## alpha-quartz SiO2
DFT-PBEsol results
ρ: 2.592 g/cm^3
cell parameter a: 4.950 Å
unit cell dimension c: 5.441 Å
experiment: density 2.65 g/cm³ (α-quartz (low quartz)), a = 4.913, c = 5.405 Å (α-quartz)

## ZrNbCN in P4mm, no. 99, +1.5% uniaxial strain along [001]
DFT-PBE results
remark: doubtful
elastic strain energy: 4.469 meV per atom

## Na3Cl2Br in P-6m2, no. 187
MACE-MPA-0 (machine-learned potential) results
remark: without LO-TO splitting
top zone-centre optical mode: 252 cm⁻¹

## GeBiSb3Te7 in P3m1, no. 156, -1.6% uniaxial strain along [1-100]
rev-vdW-DF2 results
atomic volume: 31.8 A^3/atom

## GeTe, sheet
vdW-DF-C09 results
E_vac − E_VBM: 4.25 eV

## iridium nickel silicide Ir2NiSi6 in Immm, no. 71
RPBE results
theoretical electronic band gap: 0.00 eV

## BiScSe2Te in R3m, no. 160
PET-MAD-S 1.6+D3(BJ) (machine-learned potential) results
atomic volume: 27.9 A^3/atom

## barium calcium antimonide BaCaSb4 in Pm, no. 6, -0.8% biaxial strain in the (001) plane
DFT-PBEsol results
atomic volume: 30.4 A^3/atom

## magnesium zinc oxide Mg3Zn2O5 in C2/m, no. 12, -3% uniaxial strain along [001]
DFT-PBEsol results
atomic volume: 9.4 A^3/atom

## WMo3Te8 in Pmm2, +2% uniaxial strain along [001]
rev-vdW-DF2 results
elastic strain energy: 3.511 meV per atom
stress along the uniaxial loading direction (positive for tension): 2.240 GPa

## Pb4Mg4S7Se in Cm, no. 8, -1% biaxial strain in the (100) plane
DFT-PBEsol results
cell parameter a: 16.72 Å
length of lattice vector b: 8.554 Å
unit cell dimension c: 5.951 Å
ρ: 4.797 g/cm^3
mean NN distance: 2.566 Å
minimum distance from Mg to its nearest neighbors: 2.432 Å

## VTe2, sheet, on the lattice of TaTe2
DFT-PBE results
softest optical mode frequency at q = 0 (negative if unstable): 96.63 cm⁻¹